According to r²SCAN, Mn at the Σ9 (114)[1-10] symmetric tilt grain boundary in fcc Rh (substituting on the most open Rh site, one solute atom per 1.23 nm²) (remark: this method missed its lab check) has an energy of the segregated solute minus that of the solute on a substitutional site in bulk Rh of -0.34 eV.